Computed values

Task: estimate the r2SCAN meta-GGA result for BaPtGa (P2₁3).
Answer: density 8.23 g/cc, decomposition energy (negative if stable) -93 meV atom⁻¹, cohesion energy 4.44 eV/atom and density of states at the Fermi level 0.62 per eV per atom

Q: What does r2SCANh give for KYTe2 (R-3m)?
A: The formation energy per atom is -1.7 eV/atom.

Task: estimate the r2SCAN meta-GGA result for a (0001)-oriented Ge₃Te₄ surface (R3̄m).
Answer: surface formation energy 0.1 J/m²

Task: estimate the r2SCAN meta-GGA result for a C interstitial defect (Cᵢ) in Pt₃Si₂ (Cmcm).
Answer: interstitial carbon binding energy -2.48 eV and volume change on inserting one C atom 8.4 Å^3

Q: What does r2SCAN+rVV10 give for MgSiO₃ post-perovskite (Cmcm)?
A: The formation energy per atom is -2.9 eV/atom.
Experiment gives MgSiO3 (Pbca) a formation enthalpy of -1546 kJ/mol (298 K).

Q: What does TASK give for kesterite-type Ag₂ZnGeS₄?
A: The theoretical TASK lowest direct band gap minus fundamental band gap is 0.00 eV.

Task: estimate the r2SCAN meta-GGA result for a (112̄0)-oriented Na₂TlGdCl₆ surface (R3̄).
Answer: surface formation energy 0.2 J/m²

Task: estimate the DFT (PBEsol) result for MoZn₃ (Pm3̄m).
Answer: bulk modulus B_0 158 GPa